First-principles data

| formula | system | method | remark | result |
|---|---|---|---|---|
| amorphous SiOₓ with x = 1.75 (modelled as Si40O70) | one He atom | r2SCAN+rVV10 | not checked against measurements; the glass is a bond-switching model; in some cells a structure isn't fully relaxed | solution energy E$_{sol}$ at the lowest-energy site (gas-phase reference, negative = bound, median over 5 simulation cells) -0.04 eV; zero-point-corrected solution energy at the lowest-energy site (gas-phase reference, negative when bound, median over 5 cells) -0.03 eV |
| a-La$_{2}$Si$_{2}$O$_{7}$ | one H2O molecule | r2SCAN on r2SCAN+rVV10 geometries | not checked against measurements; a learned potential made the glass; for the intact gas, which may also react with the glass; in some cells counted from a lower form of the glass, or a lower site may be missing, or the energy may include a settling of the glass | solution energy E$_{sol}$ at the lowest-energy site (gas-phase reference, negative = bound, median over 5 simulation cells) -0.82 eV |
| a-Na$_{2}$Si$_{2}$O$_{5}$ | one N2 molecule | r2SCAN+rVV10 | not checked against measurements; a learned potential made the glass | solution energy E$_{sol}$ at the lowest-energy site (gas-phase reference, negative = bound, median over 5 simulation cells) -0.10 eV; zero-point-corrected solution energy at the lowest-energy site (gas-phase reference, negative when bound, median over 5 cells) -0.05 eV |
| a-Nb$_{2}$O$_{5}$ | one H2O molecule | PBE0-D3(BJ) on r2SCAN+rVV10 geometries | not checked against measurements; a learned potential made the glass; for the intact gas, which may also react with the glass; in some cells counted from a lower form of the glass | solution energy E$_{sol}$ at the lowest-energy site (gas-phase reference, negative = bound, median over 5 simulation cells) -1.25 eV |
| a-SiO$_{2}$ (1 OH per 6 Si, Si$_{36}$O$_{75}$H$_{6}$ supercell) | one NO molecule | r2SCAN+rVV10 | not checked against measurements; the glass is a bond-switching model; the search can miss sites where the gas takes an electron or reacts | solution energy E$_{sol}$ at the lowest-energy site (gas-phase reference, negative = bound, median over 5 simulation cells) -0.36 eV; zero-point-corrected solution energy at the lowest-energy site (gas-phase reference, negative when bound, median over 5 cells) -0.33 eV |